Calculated properties

With HSE06, we obtain for F on S's site in zinc-blende BeS (F-43m) (remark: further charges may be stable) a transition level above valence band (+1/0) of 3.54 eV, a transition level below conduction band (+1/0) of 0.55 eV, a transition level above valence band (0/-1) of 3.87 eV and a transition level below conduction band (0/-1) of 0.22 eV. With r²SCAN, we obtain for a neutral Ni vacancy in Ta4Ni2N (Fd-3m) (Ni-rich) a unrelaxed formation energy of 2.32 eV and a change of net moment of 0.0 μB. Calculations on lanthanum on the strontium site in Sr<sub>2</sub>ZnN<sub>2</sub> (#139) (in the growth limit that most favours this defect) with r2SCAN with HSE06 band edges (remark: further charges may be stable) yield a formation energy with Fermi level in mid gap of -0.23 eV. With r2SCAN+rVV10 with HSE06 band edges, we obtain for a vacant selenium site in NaDySe<sub>2</sub> (#166) (in the growth limit that most favours this defect) (remark: further charges may be stable) a formation energy with Fermi level at valence band top (charge +2) of -2.52 eV, a formation energy with Fermi level at valence band top (charge +1) of -1.04 eV and a formation energy with Fermi level at valence band top (charge 0) of 1.24 eV.